Calculated properties

Q: What does HSE06@PBE give for an isolated sheet of lead oxide PbO (space group Pmn2_1) (1L nanosheet)?
A: The ionization potential is 5.4 eV.

Task: estimate the HSE06@PBE result for ferroelectric LiTaO3(11-20) (thickness t = 10.4 Å).
Answer: ionization potential 7.9 eV

Task: estimate the PBEsol+D3 result for the (010) surface of Na2ZnSnO4 (space group C2/m) (7.9 Å film).
Answer: ionization potential 4.2 eV

Task: estimate the PBEsol+D3(BJ) result for a sheet of Zn2PBr (space group P3m1) (2 layers) (remark: doubtful).
Answer: ionization potential 4.3 eV

Task: estimate the PBEsol result for B1 ScN(001) (thickness t = 4.5 Å).
Answer: ionization potential 3.4 eV

Task: estimate the PBEsol result for a (010) slab of gold oxide Au2O3 (space group Fdd2) (thickness t = 9.7 Å).
Answer: ionization potential 6.2 eV

Q: What does HSE06@PBE give for a (001) slab of sodium bismuth selenide NaBiSe2 (space group Fd-3m) (thickness t = 6.0 Å)?
A: The ionization potential is 5.3 eV.

Task: estimate the vdW-DF-cx result for the (111) surface of antifluorite Li2Te (space group Fm-3m) (11.3 Å film).
Answer: ionization potential 4.5 eV